β-gallia in C2/m, No. 12, (V_Ga + In_Ga) complex, charge -2, spin 1/2, on the Ga site with 4 O at a mean 1.84 Å and the Ga site with 6 O at a mean 2.00 Å, about Cs symmetry, nucleus: Ga with 6 O at 1.91 to 2.11 Å, 1.97 Å from the atom with the most spin, mean of 2 alike | r²SCAN on HSE06 geometries (remark: the isotropic part lacks core polarization; in a test radical the isotropic part was over 25% off the all-electron value) | isotropic hyperfine parameter a(⁶⁹Ga) -89.8 MHz | anisotropic part (A∥ − a_iso)/2 of the ⁶⁹Ga hyperfine interaction -0.78 MHz
wurtzite GaN in P63mc, B on Ga's site next to Mg on Ga's site, charge 0, spin 1/2, about C1 symmetry, nucleus: Ga with 4 N at 1.92 to 1.94 Å, 1.94 Å from the atom with the most spin | DD-PBE0 on HSE06 geometries (remark: the isotropic part lacks core polarization) | isotropic hyperfine parameter a(⁶⁹Ga) -91.9 MHz | anisotropic part (A∥ − a_iso)/2 of the ⁶⁹Ga hyperfine interaction 3.22 MHz
zinc-blende gallium monoarsenide, point defect Ti_i, charge +2, spin 1, about C3v symmetry, nucleus: Ga with 4 As at 2.38 to 2.56 Å and 1 Ti at 2.66 Å, 2.66 Å from the atom with the most spin, mean of 3 alike | DD-PBE0 on HSE06 geometries (remark: the isotropic part lacks core polarization) | isotropic hyperfine parameter a(⁶⁹Ga) -16.5 MHz | anisotropic part (A∥ − a_iso)/2 of the ⁶⁹Ga hyperfine interaction 3.78 MHz
zinc-blende gallium monophosphide in F-43m, No. 216, (H_i + Zn_Ga) complex, charge -1, spin 1/2, about Cs symmetry, nucleus: Ga with 4 P at 2.36 Å, 3.89 Å from the atom with the most spin | PBEsol on HSE06 geometries (remark: this charge is never the stable one; the isotropic part lacks core polarization) | isotropic hyperfine parameter a(⁶⁹Ga) 97.3 MHz | anisotropic part (A∥ − a_iso)/2 of the ⁶⁹Ga hyperfine interaction 3.94 MHz